{"formula": "HfPtGa2", "sg": "Cmcm", "xc": "r2SCAN", "free-carrier plasma energy without interband screening [eV]": 4.13, "lowest principal unscreened plasma frequency [eV]": 3.79, "lowest-energy plasmon [eV]": 16.99, "opaque-surface solar absorptance α_sol [%]": 46, "fraction of daylight transmitted by a 10-nm-thick film [%]": 22, "width of the hyperbolic frequency range [eV]": 0.00}
{"formula": "Y3Al4Si2", "sg": "P-62m", "xc": "r2SCAN", "free-carrier plasma energy without interband screening [eV]": 2.32, "lowest principal unscreened plasma frequency [eV]": 2.01, "lowest-energy plasmon [eV]": 15.18, "opaque-surface solar absorptance α_sol [%]": 42, "fraction of daylight transmitted by a 10-nm-thick film [%]": 15, "width of the hyperbolic frequency range [eV]": 0.00}
{"formula": "HfZr5N6", "sg": "C2/m", "xc": "r2SCAN", "free-carrier plasma energy without interband screening [eV]": 7.72, "lowest principal unscreened plasma frequency [eV]": 7.55, "lowest-energy plasmon [eV]": 3.30, "width of the transparent window on the high-energy side of the plasmon [eV]": 0.16, "−Re(ε)/Im(ε) at a wavelength of 633 nm": 9.6, "opaque-surface solar absorptance α_sol [%]": 10}
{"formula": "ScZr6N8", "sg": "Fm-3m", "xc": "r2SCAN", "free-carrier plasma energy without interband screening [eV]": 5.44, "lowest-energy plasmon [eV]": 1.77, "width of the transparent window on the high-energy side of the plasmon [eV]": 0.00, "opaque-surface solar absorptance α_sol [%]": 46, "fraction of daylight transmitted by a 10-nm-thick film [%]": 78, "⟨ε2^inter⟩ (800–2500 nm)": 0.24}
{"formula": "LaIrZn2", "sg": "R3m", "xc": "r2SCAN", "free-carrier plasma energy without interband screening [eV]": 4.31, "lowest principal unscreened plasma frequency [eV]": 3.43, "lowest-energy plasmon [eV]": 12.49, "−Re(ε)/Im(ε) at a wavelength of 633 nm": 0.43, "opaque-surface solar absorptance α_sol [%]": 39, "fraction of daylight transmitted by a 10-nm-thick film [%]": 29}
{"formula": "Ta3CSe3", "sg": "R-3", "xc": "r2SCAN+rVV10", "free-carrier plasma energy without interband screening [eV]": 1.58, "lowest principal unscreened plasma frequency [eV]": 1.37, "lowest-energy plasmon [eV]": 21.45, "opaque-surface solar absorptance α_sol [%]": 55, "fraction of daylight transmitted by a 10-nm-thick film [%]": 31, "width of the hyperbolic frequency range [eV]": 0.00}
{"formula": "Ir5Al", "sg": "Cmmm", "xc": "r2SCAN", "free-carrier plasma energy without interband screening [eV]": 4.59, "lowest principal unscreened plasma frequency [eV]": 3.53, "−Re(ε)/Im(ε) at a wavelength of 633 nm": 0.22, "opaque-surface solar absorptance α_sol [%]": 31, "fraction of daylight transmitted by a 10-nm-thick film [%]": 11, "width of the hyperbolic frequency range [eV]": 0.00}
{"formula": "SrPt2AlSn", "sg": "P4/nmm", "xc": "r2SCAN", "free-carrier plasma energy without interband screening [eV]": 4.80, "lowest principal unscreened plasma frequency [eV]": 3.40, "lowest-energy plasmon [eV]": 12.83, "−Re(ε)/Im(ε) at a wavelength of 633 nm": 0.96, "opaque-surface solar absorptance α_sol [%]": 34, "fraction of daylight transmitted by a 10-nm-thick film [%]": 44}
{"formula": "LaPd2Ge2", "sg": "P4/nmm", "xc": "r2SCAN", "free-carrier plasma energy without interband screening [eV]": 4.59, "lowest principal unscreened plasma frequency [eV]": 3.01, "lowest-energy plasmon [eV]": 12.90, "−Re(ε)/Im(ε) at a wavelength of 633 nm": 0.27, "opaque-surface solar absorptance α_sol [%]": 40, "fraction of daylight transmitted by a 10-nm-thick film [%]": 36}
{"formula": "ZrTa2Tc3", "sg": "P4/mmm", "xc": "r2SCAN", "free-carrier plasma energy without interband screening [eV]": 5.70, "lowest principal unscreened plasma frequency [eV]": 5.28, "lowest-energy plasmon [eV]": 12.37, "opaque-surface solar absorptance α_sol [%]": 43, "fraction of daylight transmitted by a 10-nm-thick film [%]": 11, "width of the hyperbolic frequency range [eV]": 0.00}
{"formula": "ZrCu3Zn9", "sg": "C2/m", "xc": "r2SCAN", "free-carrier plasma energy without interband screening [eV]": 5.03, "lowest principal unscreened plasma frequency [eV]": 4.53, "lowest-energy plasmon [eV]": 13.20, "−Re(ε)/Im(ε) at a wavelength of 633 nm": 0.44, "opaque-surface solar absorptance α_sol [%]": 35, "fraction of daylight transmitted by a 10-nm-thick film [%]": 29}
{"formula": "TiIrCu", "sg": "Cmcm", "xc": "r2SCAN", "free-carrier plasma energy without interband screening [eV]": 3.75, "lowest principal unscreened plasma frequency [eV]": 3.13, "lowest-energy plasmon [eV]": 13.15, "opaque-surface solar absorptance α_sol [%]": 41, "fraction of daylight transmitted by a 10-nm-thick film [%]": 21, "width of the hyperbolic frequency range [eV]": 0.00}
{"formula": "HfTi2Rh3", "sg": "P4/mmm", "xc": "r2SCAN", "free-carrier plasma energy without interband screening [eV]": 3.86, "lowest principal unscreened plasma frequency [eV]": 2.75, "lowest-energy plasmon [eV]": 11.06, "opaque-surface solar absorptance α_sol [%]": 43, "fraction of daylight transmitted by a 10-nm-thick film [%]": 25, "width of the hyperbolic frequency range [eV]": 0.00}
{"formula": "LaYPd", "sg": "P2_1/c", "xc": "r2SCAN", "free-carrier plasma energy without interband screening [eV]": 1.94, "lowest principal unscreened plasma frequency [eV]": 1.65, "lowest-energy plasmon [eV]": 10.80, "−Re(ε)/Im(ε) at a wavelength of 633 nm": 0.51, "opaque-surface solar absorptance α_sol [%]": 39, "fraction of daylight transmitted by a 10-nm-thick film [%]": 33}
{"formula": "ScCuZn3", "sg": "P2_1/m", "xc": "r2SCAN", "free-carrier plasma energy without interband screening [eV]": 4.61, "lowest principal unscreened plasma frequency [eV]": 3.65, "lowest-energy plasmon [eV]": 13.16, "−Re(ε)/Im(ε) at a wavelength of 633 nm": 0.52, "opaque-surface solar absorptance α_sol [%]": 37, "fraction of daylight transmitted by a 10-nm-thick film [%]": 32}
{"formula": "Ba2Pt4AgGa3", "sg": "P-4m2", "xc": "r2SCAN", "free-carrier plasma energy without interband screening [eV]": 4.28, "lowest principal unscreened plasma frequency [eV]": 2.84, "lowest-energy plasmon [eV]": 11.61, "−Re(ε)/Im(ε) at a wavelength of 633 nm": 0.28, "opaque-surface solar absorptance α_sol [%]": 40, "fraction of daylight transmitted by a 10-nm-thick film [%]": 35}
{"formula": "tetragonal perovskite SrCrO3", "xc": "r2SCAN+U", "free-carrier plasma energy without interband screening [eV]": 2.47, "lowest principal unscreened plasma frequency [eV]": 0.54, "lowest-energy plasmon [eV]": 1.08, "width of the transparent window on the high-energy side of the plasmon [eV]": 0.17, "opaque-surface solar absorptance α_sol [%]": 75, "fraction of daylight transmitted by a 10-nm-thick film [%]": 78}
{"formula": "Cu4Au4In", "sg": "I4/m", "xc": "r2SCAN", "free-carrier plasma energy without interband screening [eV]": 6.85, "lowest principal unscreened plasma frequency [eV]": 6.04, "−Re(ε)/Im(ε) at a wavelength of 633 nm": 1.4, "opaque-surface solar absorptance α_sol [%]": 23, "fraction of daylight transmitted by a 10-nm-thick film [%]": 37, "width of the hyperbolic frequency range [eV]": 0.00}
{"formula": "Sc4NiPd", "sg": "F-43m", "xc": "r2SCAN", "free-carrier plasma energy without interband screening [eV]": 1.29, "lowest-energy plasmon [eV]": 12.39, "opaque-surface solar absorptance α_sol [%]": 43, "fraction of daylight transmitted by a 10-nm-thick film [%]": 19, "⟨ε2^inter⟩ (800–2500 nm)": 35}
{"formula": "Ba2Cu5Ga4", "sg": "Fmmm", "xc": "r2SCAN", "free-carrier plasma energy without interband screening [eV]": 4.16, "lowest principal unscreened plasma frequency [eV]": 3.17, "lowest-energy plasmon [eV]": 11.13, "−Re(ε)/Im(ε) at a wavelength of 633 nm": 0.25, "opaque-surface solar absorptance α_sol [%]": 40, "fraction of daylight transmitted by a 10-nm-thick film [%]": 28}
{"formula": "La2ScSnO", "sg": "P4/mmm", "xc": "r2SCAN", "free-carrier plasma energy without interband screening [eV]": 2.38, "lowest principal unscreened plasma frequency [eV]": 2.07, "lowest-energy plasmon [eV]": 8.66, "opaque-surface solar absorptance α_sol [%]": 46, "fraction of daylight transmitted by a 10-nm-thick film [%]": 31, "width of the hyperbolic frequency range [eV]": 0.00}
{"formula": "B2 TiRe", "xc": "r2SCAN", "free-carrier plasma energy without interband screening [eV]": 7.77, "lowest-energy plasmon [eV]": 13.69, "opaque-surface solar absorptance α_sol [%]": 36, "fraction of daylight transmitted by a 10-nm-thick film [%]": 28, "⟨ε2^inter⟩ (800–2500 nm)": 25}
{"formula": "PdAu5Zn6", "sg": "Immm", "xc": "r2SCAN", "free-carrier plasma energy without interband screening [eV]": 8.52, "lowest principal unscreened plasma frequency [eV]": 8.11, "lowest-energy plasmon [eV]": 11.70, "−Re(ε)/Im(ε) at a wavelength of 633 nm": 3.0, "opaque-surface solar absorptance α_sol [%]": 18, "fraction of daylight transmitted by a 10-nm-thick film [%]": 45}
{"formula": "Ca3Pd2Ga9", "sg": "Immm", "xc": "r2SCAN", "free-carrier plasma energy without interband screening [eV]": 3.87, "lowest principal unscreened plasma frequency [eV]": 3.54, "lowest-energy plasmon [eV]": 13.87, "−Re(ε)/Im(ε) at a wavelength of 633 nm": 0.21, "opaque-surface solar absorptance α_sol [%]": 40, "fraction of daylight transmitted by a 10-nm-thick film [%]": 18}